Simulation summary

Compound	Space group	System	Theory	Substitution energy [eV]
Ru2Al3	I4/mmm	Au substituting for Al (next to 6 Al and 8 Ru), 1 in 15	r²SCAN+SOC	2.48